Relaxed structures from a DFT study of C on Si's site next to N on O's site in SiO2 (P3221)

They can include metastable forms and reference structures, such as a clean host or a free molecule. Learned potentials proposed many of the starting structures, and made any amorphous part.

A periodic cell (CNO95Si47, net moment 1 μB), relaxed in HSE06:
144
Lattice="-12.4556 4.3147 0 -2.4911 -12.9442 0 7.4733 4.3147 10.9336" pbc="T T T"
C -13.717 -6.392 0.001
Si -3.682 -6.423 0.001
Si -8.669 2.295 0.034
O -4.689 -10.462 0.631
O -12.472 -6.152 0.578
O -9.706 -1.749 0.696
O -4.75 -1.748 0.699
O -12.204 2.495 0.71
O -7.234 2.566 0.719
O -7.4 -6.177 0.816
O -2.314 -6.108 0.783
O -2.127 -11.206 0.971
O -9.968 -6.829 0.981
O -4.845 -6.845 1.033
O -7.232 -2.545 1.109
O -2.256 -2.531 1.081
O -12.226 -2.401 1.102
O -4.726 1.824 1.114
O -9.71 1.792 1.159
Si -3.563 -10.885 1.702
Si -11.373 -6.541 1.716
Si -6.219 -6.589 1.827
Si -1.181 -6.521 1.849
Si -8.657 -2.263 1.807
Si -3.663 -2.218 1.793
Si -11.145 2.047 1.846
Si -6.156 2.074 1.819
O -11.765 -7.87 2.533
O -9.188 -3.623 2.484
O -4.162 -3.566 2.512
O -6.653 0.704 2.508
O -1.531 0.721 2.488
O -6.605 -7.953 2.592
O -1.578 -7.888 2.591
O 0.827 -3.629 2.55
O -3.422 -9.704 2.788
O -11.167 -5.324 2.771
O -6.023 -5.399 2.894
O -8.504 -1.121 2.935
O -3.472 -1.033 2.867
O -1.076 -5.366 2.965
O 1.43 -1.127 2.981
O -6.018 3.213 2.952
Si -2.557 -8.633 3.624
Si -10.173 -4.317 3.558
Si -5.078 -4.31 3.607
Si -7.574 -0.007 3.628
Si -2.523 0.052 3.584
Si -7.574 -8.642 3.68
Si -0.118 -4.292 3.676
Si -10.088 4.294 3.683
O -11.037 -3.189 4.322
O -6.022 -3.237 4.345
O -3.471 1.16 4.27
O -3.544 -7.587 4.361
O -8.513 -7.536 4.369
O -1.054 -3.184 4.371
O -8.52 1.073 4.352
O 1.422 1.016 4.472
O -1.663 -9.375 4.737
O -9.273 -5.074 4.663
O -4.113 -5.03 4.677
O -6.631 -0.704 4.735
O -1.663 -0.662 4.746
O -9.063 3.597 4.728
O 0.807 -4.996 4.793
O -4.192 3.607 4.825
Si -8.693 -6.353 5.446
Si -3.685 -6.384 5.434
Si -6.181 -2.076 5.448
Si 1.295 -6.375 5.47
Si -1.216 -2.025 5.477
Si -8.654 2.221 5.476
Si -3.675 2.226 5.465
Si 1.307 2.244 5.508
O -2.273 -6.132 6.167
O -7.288 -5.996 6.162
O -9.751 -1.794 6.206
O -4.779 -1.802 6.183
O 0.19 -1.756 6.206
O -2.264 2.509 6.186
O 2.739 2.538 6.182
O -7.26 2.372 6.271
O -4.797 -6.746 6.545
O -7.269 -2.553 6.533
O 2.672 -2.513 6.544
O -4.744 1.678 6.547
O 0.219 -6.86 6.57
O -2.299 -2.491 6.583
O -7.235 6.11 6.586
O 0.246 1.86 6.655
Si -1.198 -6.585 7.281
Si -6.207 -6.463 7.273
Si -8.66 -2.284 7.292
Si -3.707 -2.2 7.312
Si 1.272 -2.25 7.289
Si -6.125 1.953 7.343
Si 3.798 2.046 7.294
Si -1.197 2.103 7.32
O 3.287 -7.966 7.972
O -1.678 -7.941 8.003
O 0.795 -3.616 7.991
O -1.644 0.74 8.039
O 3.304 0.669 7.962
O -4.19 5.103 7.96
O -4.201 -3.501 8.126
O -6.519 0.613 8.166
O 4.005 -5.471 8.427
O -1.061 -5.424 8.392
O -6.055 -5.32 8.412
O 1.425 -1.109 8.415
O -3.566 -1 8.369
O -5.945 3.18 8.377
O 3.933 3.17 8.44
O -1.12 3.283 8.415
Si 2.382 -8.654 9.114
Si -0.125 -4.326 9.108
Si -2.607 0.043 9.123
Si 2.397 -0.026 9.1
Si -5.066 4.337 9.073
Si -0.137 4.342 9.125
Si -5.159 -4.227 9.201
Si -7.5 -0.132 9.223
O 1.431 -7.562 9.818
O -1.076 -3.248 9.831
O -3.54 1.133 9.848
O 1.49 1.077 9.843
O -6.035 5.396 9.805
O -1.036 5.478 9.831
O 4.02 -3.327 9.906
N -6.237 -3.029 9.868
O 0.837 -5.025 10.199
O 3.363 -0.767 10.155
O -1.677 -0.704 10.204
O 0.784 3.599 10.219
O 5.838 3.615 10.218
O -4.09 3.682 10.178
O -4.251 -4.971 10.31
O -6.664 -0.846 10.441
Si 1.325 -6.384 10.913
Si -1.293 -2.088 10.931
Si 6.305 2.241 10.919
Si -3.659 2.324 10.926
Si 1.308 2.252 10.931

A periodic cell (CNO95Si47, charge -1), relaxed in HSE06:
144
Lattice="-12.4556 4.3147 0 -2.4911 -12.9442 0 7.4733 4.3147 10.9336" pbc="T T T"
Si -8.779 -6.405 0.002
O -4.699 -10.437 0.656
O -12.502 -6.056 0.664
O -9.722 -1.79 0.69
O -4.756 -1.755 0.703
O -12.216 2.48 0.737
O -7.227 2.57 0.697
O -7.405 -6.18 0.813
O -2.326 -6.129 0.782
O -2.138 -11.218 1.008
O -4.854 -6.86 1.026
O -9.972 -6.822 0.989
O -7.237 -2.542 1.104
O -2.263 -2.534 1.083
O -12.24 -2.437 1.092
O -9.698 1.823 1.139
O -4.73 1.829 1.119
Si -3.542 -10.88 1.703
Si -11.392 -6.524 1.716
Si -6.224 -6.597 1.823
Si -1.189 -6.534 1.846
Si -8.663 -2.27 1.805
Si -3.667 -2.223 1.798
Si -11.125 2.054 1.844
Si -6.166 2.083 1.808
O -11.744 -7.871 2.54
O -9.167 -3.627 2.504
O -4.164 -3.576 2.51
O -6.661 0.712 2.5
O -1.57 0.735 2.491
O -6.617 -7.954 2.595
O -1.593 -7.869 2.632
O -11.575 0.677 2.553
O -3.452 -9.702 2.818
O -11.132 -5.345 2.814
O -6.023 -5.405 2.889
O -1.057 -5.348 2.928
O -8.514 -1.111 2.916
O -3.485 -1.045 2.878
O -6.033 3.218 2.949
O 1.444 -1.134 2.993
Si -2.576 -8.641 3.642
Si -10.151 -4.326 3.579
Si -5.078 -4.32 3.607
Si -7.574 -0.009 3.619
Si -2.536 0.053 3.585
Si -7.585 -8.644 3.683
Si -0.094 -4.29 3.657
Si -10.072 4.296 3.679
O -11.019 -3.194 4.333
O -6.02 -3.245 4.341
O -1.022 -3.169 4.341
O -3.497 1.138 4.293
O -3.558 -7.601 4.397
O -8.513 -7.538 4.384
O -8.517 1.065 4.356
O 1.437 1.008 4.484
O -1.668 -9.382 4.749
O -9.24 -5.062 4.69
O -4.113 -5.042 4.673
O -6.625 -0.716 4.711
O -1.656 -0.659 4.735
O -9.051 3.594 4.731
O 0.801 -5.008 4.791
O -4.201 3.595 4.821
Si -6.176 -2.081 5.446
Si -8.676 -6.353 5.465
Si -3.69 -6.384 5.457
Si 1.298 -6.379 5.477
Si -1.213 -2.026 5.461
Si -8.652 2.215 5.478
Si -3.683 2.22 5.473
Si 1.306 2.236 5.513
O -2.264 -6.127 6.164
O -7.273 -6.01 6.176
O -9.757 -1.787 6.219
O -4.779 -1.803 6.18
O 0.185 -1.753 6.21
O -2.268 2.507 6.186
O 2.732 2.537 6.199
O -7.264 2.359 6.281
O -7.284 -2.554 6.507
O -2.302 -2.511 6.54
O 2.663 -2.518 6.535
O 0.217 -6.869 6.571
O -4.789 -6.735 6.575
O -4.745 1.686 6.566
O -7.234 6.118 6.596
O 0.24 1.843 6.655
Si -1.199 -6.586 7.282
Si -6.195 -6.432 7.318
Si -8.652 -2.274 7.301
Si -3.711 -2.267 7.302
Si 1.269 -2.249 7.288
Si -1.203 2.089 7.32
Si 3.801 2.057 7.305
Si -6.13 1.949 7.362
O 3.288 -7.956 7.979
O -1.687 -7.943 7.997
O -4.164 -3.612 8.031
O 0.79 -3.61 7.997
O -1.66 0.726 8.031
O 3.316 0.678 7.982
O -4.176 5.113 7.983
O -6.507 0.616 8.19
O -1.049 -5.432 8.396
O 4.004 -5.446 8.411
O -6.074 -5.293 8.434
O -3.538 -1.065 8.362
O 1.437 -1.105 8.41
O -5.954 3.198 8.372
O 3.932 3.188 8.443
O -1.115 3.267 8.419
Si 2.39 -8.642 9.124
Si -0.128 -4.325 9.114
Si -2.618 0.007 9.11
Si 2.398 -0.02 9.107
Si -5.062 4.339 9.078
Si -0.143 4.342 9.124
Si -5.197 -4.127 9.217
Si -7.497 -0.135 9.251
O 1.438 -7.551 9.831
O -1.08 -3.247 9.833
O -3.556 1.103 9.827
O 1.479 1.084 9.835
O -6.031 5.39 9.822
O -1.041 5.466 9.834
O 3.994 -3.287 9.852
N -6.102 -2.947 9.865
O 0.833 -5.019 10.208
O -1.67 -0.703 10.203
O 3.345 -0.747 10.186
O 0.788 3.602 10.216
O 5.826 3.607 10.227
O -4.099 3.652 10.177
O -4.213 -4.955 10.252
O -6.763 -0.813 10.518
Si 1.334 -6.372 10.929
C -6.236 -2.108 10.879
Si 3.779 -2.115 10.925
Si 6.307 2.243 10.929
Si -3.675 2.285 10.915
Si 1.304 2.255 10.928
Si -1.197 6.648 10.93

A periodic cell (CNO95Si47, net moment 1 μB), relaxed in DD-r2SCAN (41.7% exact exchange):
144
Lattice="-12.2604 4.2471 0 -2.4521 -12.7414 0 7.3562 4.2471 10.7833" pbc="T T T"
C -13.497 -6.279 0.008
Si -3.598 -6.29 0.011
Si -6.054 -2.008 0.002
Si -10.939 -1.932 -0.001
Si -8.52 2.272 0.034
O -12.241 -6.062 0.534
O -4.58 -10.288 0.591
O -2.206 -5.992 0.73
O -9.499 -1.717 0.652
O -4.623 -1.726 0.652
O -11.968 2.468 0.668
O -7.076 2.516 0.677
O -7.22 -6.072 0.751
O -2.061 -11.027 0.993
O -9.764 -6.701 1.007
O -4.699 -6.728 1.084
O -7.067 -2.501 1.141
O -2.168 -2.495 1.119
O -11.971 -2.375 1.138
O -4.609 1.785 1.136
O -9.517 1.761 1.178
Si -3.504 -10.737 1.684
Si -11.187 -6.456 1.694
Si -6.103 -6.508 1.807
Si -1.138 -6.443 1.829
Si -8.506 -2.248 1.79
Si -3.594 -2.213 1.777
Si -10.96 1.996 1.823
Si -6.047 2.01 1.799
O -9.068 -3.606 2.416
O -4.127 -3.563 2.439
O -6.568 0.642 2.444
O -1.543 0.662 2.415
O -6.533 -7.877 2.509
O -11.591 -7.796 2.459
O -1.585 -7.812 2.505
O 0.785 -3.61 2.48
O -3.4 -9.604 2.805
O -11.029 -5.275 2.777
O -5.965 -5.36 2.912
O -8.4 -1.144 2.943
O -3.453 -1.066 2.882
O -1.074 -5.335 2.978
O 1.386 -1.148 2.98
O -5.952 3.112 2.955
Si -10.044 -4.245 3.515
Si -2.516 0.048 3.541
Si -7.485 -8.51 3.627
Si -2.548 -8.495 3.576
Si -5.035 -4.24 3.565
Si -0.139 -4.224 3.633
Si -7.485 -0.007 3.587
Si -9.954 4.23 3.634
O -10.893 -3.093 4.228
O -5.962 -3.133 4.245
O -3.445 1.179 4.185
O -8.407 -7.379 4.265
O -3.518 -7.415 4.256
O -1.066 -3.098 4.28
O -8.415 1.105 4.254
O 1.374 1.058 4.356
O -9.152 -4.95 4.644
O -1.664 -9.168 4.724
O -4.084 -4.897 4.67
O -6.559 -0.644 4.726
O -1.656 -0.608 4.72
O -8.95 3.587 4.713
O 0.784 -4.867 4.772
O -4.148 3.594 4.794
Si -3.617 -6.257 5.364
Si -8.547 -6.234 5.371
Si 1.29 -6.248 5.399
Si -6.069 -2.015 5.381
Si -1.18 -1.969 5.407
Si -8.503 2.211 5.408
Si -3.599 2.221 5.392
Si 1.299 2.24 5.431
O -2.19 -6.032 6.047
O -7.129 -5.908 6.044
O -9.544 -1.772 6.083
O -4.646 -1.768 6.055
O 0.246 -1.728 6.077
O -7.09 2.338 6.144
O -2.17 2.489 6.052
O 2.743 2.502 6.058
O -4.674 -6.651 6.5
O 0.263 -6.747 6.523
O -7.094 -2.513 6.501
O 2.687 -2.481 6.507
O -2.207 -2.445 6.544
O -4.609 1.665 6.507
O -7.078 6.008 6.532
O 0.292 1.823 6.599
Si -1.169 -6.504 7.185
Si -6.099 -6.394 7.177
Si -8.507 -2.27 7.2
Si -3.635 -2.189 7.215
Si 1.268 -2.241 7.192
Si -6.011 1.903 7.249
Si -1.163 2.045 7.212
Si 3.75 1.993 7.194
O 3.222 -7.882 7.836
O 0.755 -3.605 7.843
O 3.222 0.622 7.819
O -4.145 4.971 7.817
O -1.68 -7.86 7.856
O -1.659 0.679 7.863
O -4.166 -3.495 7.967
O -6.431 0.557 8.022
O -1.076 -5.38 8.322
O -5.99 -5.289 8.34
O 1.377 -1.137 8.343
O -3.545 -1.033 8.31
O -5.883 3.093 8.316
O -1.121 3.175 8.344
O 3.905 -5.414 8.351
O 3.847 3.087 8.357
Si 2.315 -8.514 8.992
Si -0.157 -4.255 8.985
Si -2.596 0.049 8.991
Si 2.328 -0.024 8.978
Si -5.018 4.271 8.958
Si -0.16 4.267 9.002
Si -5.099 -4.174 9.074
Si -7.405 -0.132 9.103
O 1.38 -7.393 9.641
O -5.968 5.363 9.636
O 3.946 -3.232 9.744
O -1.092 -3.144 9.651
N -6.165 -2.967 9.716
O 1.431 1.1 9.671
O -3.506 1.171 9.667
O -1.05 5.418 9.663
O 0.789 -4.897 10.107
O 3.285 -0.706 10.06
O -1.665 -0.631 10.097
O 0.758 3.587 10.122
O 5.709 3.604 10.128
O -4.058 3.675 10.093
O -4.19 -4.861 10.198
O -6.58 -0.81 10.33
Si 1.311 -6.257 10.765
Si -1.254 -2.017 10.776
Si 6.216 2.234 10.778

A periodic cell (CNO95Si47, charge -1), relaxed in DD-r2SCAN (41.7% exact exchange):
144
Lattice="-12.2604 4.2471 0 -2.4521 -12.7414 0 7.3562 4.2471 10.7833" pbc="T T T"
Si -8.619 -6.266 0.001
Si -1.139 -2.011 -0.001
O -4.583 -10.275 0.612
O -12.244 -5.986 0.579
O -9.513 -1.749 0.643
O -7.217 -6.067 0.745
O -2.216 -6.006 0.726
O -4.629 -1.728 0.654
O -11.979 2.451 0.688
O -7.073 2.53 0.655
O -9.754 -6.693 1.031
O -2.049 -11.005 1.05
O -4.703 -6.743 1.073
O -7.073 -2.501 1.133
O -2.175 -2.503 1.116
O -11.983 -2.404 1.126
O -4.614 1.794 1.139
O -9.505 1.792 1.16
Si -3.479 -10.729 1.69
Si -11.201 -6.439 1.689
Si -6.104 -6.512 1.798
Si -1.146 -6.456 1.823
Si -8.513 -2.254 1.784
Si -3.596 -2.215 1.776
Si -10.941 2.003 1.819
Si -6.06 2.024 1.784
O -9.055 -3.609 2.429
O -4.127 -3.568 2.435
O -6.578 0.654 2.43
O -1.563 0.674 2.422
O -6.545 -7.875 2.506
O -11.578 -7.791 2.464
O -1.603 -7.799 2.535
O -11.426 0.631 2.483
O -3.439 -9.597 2.837
O -11.007 -5.289 2.813
O -5.958 -5.367 2.905
O -1.054 -5.323 2.948
O -8.406 -1.136 2.924
O -3.458 -1.071 2.883
O -5.966 3.12 2.95
O 1.397 -1.151 2.988
Si -10.029 -4.252 3.53
Si -2.521 0.049 3.539
Si -7.492 -8.51 3.627
Si -2.569 -8.5 3.592
Si -5.033 -4.245 3.564
Si -0.117 -4.223 3.617
Si -7.485 -0.006 3.575
Si -9.943 4.235 3.628
O -10.878 -3.094 4.237
O -5.962 -3.137 4.234
O -3.463 1.162 4.199
O -8.404 -7.378 4.28
O -3.527 -7.418 4.288
O -1.041 -3.088 4.251
O -8.413 1.099 4.254
O 1.383 1.05 4.37
O -1.671 -9.174 4.732
O -9.127 -4.94 4.662
O -4.08 -4.899 4.667
O -6.551 -0.651 4.702
O -1.656 -0.61 4.714
O -8.94 3.586 4.71
O 0.779 -4.875 4.772
O -4.15 3.585 4.784
Si 1.294 -6.25 5.407
Si -8.531 -6.23 5.387
Si -3.621 -6.249 5.386
Si -6.066 -2.019 5.375
Si -1.183 -1.976 5.394
Si -8.503 2.208 5.405
Si -3.604 2.216 5.394
Si 1.297 2.236 5.435
O -2.184 -6.022 6.049
O -4.647 -1.774 6.049
O -7.115 -5.912 6.054
O -9.549 -1.765 6.097
O 0.236 -1.729 6.081
O -2.173 2.483 6.054
O 2.739 2.503 6.069
O -7.095 2.327 6.15
O 0.26 -6.755 6.522
O -4.669 -6.637 6.525
O -7.111 -2.515 6.47
O -2.214 -2.474 6.507
O 2.676 -2.482 6.495
O -4.611 1.672 6.515
O -7.075 6.018 6.54
O 0.289 1.817 6.603
Si -1.169 -6.501 7.188
Si -6.088 -6.357 7.217
Si -8.498 -2.262 7.211
Si -3.644 -2.25 7.208
Si 1.264 -2.239 7.19
Si -1.167 2.038 7.215
Si 3.753 2.005 7.202
Si -6.015 1.898 7.261
O 3.219 -7.874 7.84
O 3.234 0.631 7.831
O -4.133 4.987 7.833
O -1.686 -7.859 7.852
O -4.141 -3.586 7.897
O 0.753 -3.598 7.851
O -1.661 0.674 7.865
O -6.417 0.558 8.037
O -1.06 -5.387 8.33
O 3.904 -5.393 8.339
O -3.515 -1.08 8.291
O 1.385 -1.129 8.335
O -5.888 3.109 8.305
O -1.121 3.172 8.343
O -6.008 -5.257 8.359
O 3.844 3.103 8.36
Si 2.321 -8.503 9.001
Si -0.155 -4.253 8.995
Si -2.604 0.019 8.979
Si 2.33 -0.018 8.981
Si -5.013 4.276 8.958
Si -0.168 4.274 9.002
Si -5.157 -4.065 9.097
Si -7.394 -0.139 9.126
O -3.518 1.147 9.647
O -5.967 5.359 9.645
O 1.384 -7.382 9.65
O 3.932 -3.202 9.695
O -1.092 -3.146 9.659
N -6.08 -2.891 9.708
O 1.425 1.106 9.664
O -1.053 5.418 9.663
O 0.795 -4.888 10.116
O 3.272 -0.694 10.079
O -1.665 -0.633 10.098
O -4.065 3.65 10.089
O 0.757 3.59 10.117
O 5.692 3.597 10.139
O -4.167 -4.834 10.152
O -6.652 -0.771 10.399
C -6.133 -2.054 10.735
Si 1.321 -6.247 10.779
Si 3.752 -2.051 10.78
Si 1.298 2.243 10.781
Si -3.597 2.283 10.768
Si -1.169 6.566 10.782

A periodic cell (CNO95Si47, net moment 1 μB), relaxed in r2SCAN:
144
Lattice="-12.2978 4.2601 0 -2.4596 -12.7802 0 7.3787 4.2601 10.8319" pbc="T T T"
C -13.523 -6.297 0.002
Si -3.595 -6.294 0.012
Si -6.068 -2.004 0.003
Si -10.967 -1.93 0.002
Si -8.541 2.285 0.032
O -12.234 -6.074 0.506
O -4.57 -10.312 0.571
O -9.5 -1.713 0.634
O -4.609 -1.727 0.632
O -11.981 2.49 0.646
O -7.195 -6.069 0.716
O -2.172 -5.988 0.701
O -7.072 2.527 0.658
O -2.032 -11.06 1.036
O -9.749 -6.723 1.047
O -4.669 -6.757 1.124
O -7.062 -2.518 1.171
O -2.147 -2.513 1.153
O -11.975 -2.404 1.171
O -9.523 1.755 1.201
O -4.596 1.775 1.164
Si -3.514 -10.782 1.696
Si -11.204 -6.489 1.705
Si -6.108 -6.536 1.813
Si -1.133 -6.475 1.836
Si -8.527 -2.265 1.8
Si -3.6 -2.233 1.788
Si -10.991 1.993 1.828
Si -6.061 2.001 1.808
O -11.619 -7.857 2.445
O -9.099 -3.645 2.407
O -4.145 -3.607 2.429
O -6.592 0.612 2.436
O -1.553 0.63 2.406
O -6.564 -7.929 2.486
O -1.609 -7.867 2.482
O 0.777 -3.649 2.465
O -11.083 -5.314 2.821
O -3.443 -9.656 2.851
O -3.491 -1.089 2.922
O -6.007 -5.398 2.955
O -1.096 -5.378 3.017
O -8.451 -1.166 2.982
O 1.366 -1.169 3.012
O -5.994 3.101 2.99
Si -10.084 -4.258 3.536
Si -7.521 -8.534 3.637
Si -2.575 -8.518 3.592
Si -5.066 -4.252 3.586
Si -0.152 -4.239 3.649
Si -7.523 -0.006 3.606
Si -2.538 0.045 3.56
Si -9.998 4.244 3.646
O -10.953 -3.084 4.224
O -6.006 -3.118 4.239
O -8.467 1.13 4.249
O -3.476 1.202 4.182
O -8.456 -7.379 4.253
O -3.555 -7.414 4.254
O -1.096 -3.094 4.278
O 1.351 1.089 4.337
O -9.181 -4.93 4.698
O -4.107 -4.877 4.726
O -1.675 -9.158 4.769
O 0.785 -4.852 4.814
O -6.591 -0.614 4.778
O -1.668 -0.585 4.768
O -8.992 3.629 4.761
O -4.162 3.639 4.83
Si -3.624 -6.262 5.394
Si 1.301 -6.256 5.422
Si -8.567 -6.245 5.397
Si -6.082 -2.008 5.407
Si -1.178 -1.97 5.434
Si -8.525 2.23 5.432
Si -3.601 2.246 5.412
Si 1.308 2.26 5.447
O -2.169 -6.037 6.052
O -7.124 -5.924 6.054
O -9.541 -1.771 6.079
O -4.629 -1.76 6.052
O 0.276 -1.73 6.08
O -7.082 2.366 6.14
O -2.145 2.515 6.052
O 2.778 2.516 6.055
O 0.293 -6.774 6.577
O -4.658 -6.683 6.562
O -7.082 -2.531 6.561
O -2.187 -2.467 6.601
O 2.727 -2.503 6.567
O -4.593 1.672 6.557
O 0.321 1.816 6.644
O -7.075 6.009 6.58
Si -1.165 -6.532 7.219
Si -6.111 -6.428 7.217
Si -8.527 -2.288 7.23
Si 1.279 -2.263 7.225
Si -3.642 -2.204 7.248
Si -1.159 2.04 7.238
Si 3.764 1.987 7.222
Si -6.024 1.905 7.277
O -9.072 -3.675 7.847
O 3.222 0.596 7.83
O -4.159 4.952 7.837
O -1.689 -7.912 7.867
O 0.754 -3.65 7.855
O -1.671 0.651 7.865
O -4.198 -3.531 7.978
O -6.456 0.532 8.023
O -1.103 -5.416 8.387
O 3.883 -5.443 8.404
O -6.035 -5.326 8.407
O 1.356 -1.162 8.405
O -3.58 -1.053 8.371
O -5.929 3.085 8.38
O 3.833 3.079 8.41
O -1.14 3.16 8.402
Si 2.306 -8.54 9.029
Si -0.17 -4.268 9.027
Si 2.318 -0.024 9.018
Si -2.615 0.052 9.027
Si -5.048 4.283 9.005
Si -0.17 4.279 9.042
Si -5.133 -4.186 9.123
Si -7.438 -0.133 9.135
O 1.358 -7.396 9.657
O -1.115 -3.131 9.669
O 1.405 1.121 9.69
O -3.537 1.198 9.682
O -6.014 5.399 9.657
O -1.078 5.448 9.681
O 3.945 -3.223 9.766
N -6.211 -2.974 9.762
O 3.287 -0.677 10.13
O 0.786 -4.883 10.18
O -1.671 -0.598 10.163
O 0.76 3.629 10.192
O 5.712 3.643 10.197
O -4.083 3.713 10.172
O -4.2 -4.85 10.263
O -6.594 -0.789 10.385
Si 1.318 -6.267 10.813
Si -1.241 -2.005 10.822
Si 6.236 2.253 10.827
